formula; symmetry; case; theory; median of the optical transition energies [eV]
ZnTe; No. 136; -; mTASK; 5.811
Te2O2SeS; No. 6; biaxially strained by -2% in the (001) plane; HSE06+BSE; 4.279